DFT-HSE06 gives vanadium on the Al site in wurtzite AlN in P6$_3$mc (charge -1, spin 3/2, about C1 symmetry, nucleus: Al with 4 N at 1.86 to 1.91 Å, 3.03 Å from the atom with the most spin) (remark: the isotropic part lacks core polarization) an isotropic ²⁷Al HFCC of 4.71 MHz and a ²⁷Al anisotropic hyperfine constant b (A∥ = a + 2b) of 0.66 MHz.